When tetragonal Au4 Ba1 La1(100) (space group I-4m2, no. 119) (8.4 Å film) is calculated with r2SCAN, the vacuum work function is 3.07 eV. We ran BLYP on rhombohedral Cu2 Ir3(10-11) (space group R-3m, no. 166) (6.9 Å film) and found that its vacuum work function is 4.52 eV. When trigonal Bi2 La3 S1(11-20) (space group P-3m1, no. 164) (8.9 Å film) is calculated with LDA, the vacuum work function is 3.55 eV. We ran r²SCAN+SOC on monoclinic Ag2 Ga2 Zn3(100) (space group C2/m, no. 12) (8.6 Å film) and found that its vacuum work function is 4.33 eV. When a two-dimensional (2D) nanosheet of trigonal I3 Ru1 (space group P-31m, no. 162) (1 layer) is calculated with MGGAC, the vacuum work function is 5.66 eV. We ran r2SCAN on orthorhombic In1 Ni2 Zr2(110) (space group Cmmm, no. 65) (15.0 Å film) and found that its vacuum work function is 3.68 eV. When tetragonal Au8 Pd1(110) (space group I4/mmm, no. 139) (12.2 Å film) is calculated with PBEsol, the vacuum work function is 5.26 eV. When monoclinic Fe3 Ni1 Pt2(010) (space group C2/m, no. 12) (7.9 Å film) is calculated with PBEsol, the vacuum work function is 4.64 eV. We ran HSE06 on hexagonal B1 Te1 Zr2(11-20) (space group P63/mmc, no. 194) (9.0 Å film) and found that its vacuum work function is 3.88 eV. When the (11-20) surface of Be2Hf (space group P6/mmm) (3.8 Å film) is calculated with PBEsol, the vacuum work function is 4.33 eV. We ran r²SCAN+SOC on tetragonal Hf1 Zn3 Zr2(110) (space group P4/mmm, no. 123) (4.6 Å film) (remark: doubtful: the cell's symmetry or starting geometry may have kept it from a lower structure) and found that its vacuum work function is 4.20 eV. When hexagonal Cu1 Ni5(11-20) (space group P-6m2, no. 187) (7.4 Å film) is calculated with GAM, the vacuum work function is 4.25 eV.